Simulation summary

- YbMgGe [Pnma], (100) surface, 3.6 Å film: HISS (remark: doubtful: this k-mesh is coarse for a metal) electron affinity 2.18 eV
- ordered In0.4Al0.6P [R3m], (11-20) surface plane, thickness t = 4.0 Å: PBEsol electron affinity 3.78 eV